rev-vdW-DF2 run on reaction RuO(dmpd)* → RuO* + dmpd* on Ru(10-11), dmpd: 2,4-dimethylpentadienyl finished: length of the breaking Ru-C bond in the transition state = 2.30 angstrom, imaginary frequency of the transition state (magnitude, rigid slab) = 128 cm⁻¹, net Bader charge of the adsorbate at the transition state = -1.13 e, ΔZPE‡ (forward) = -0.09 eV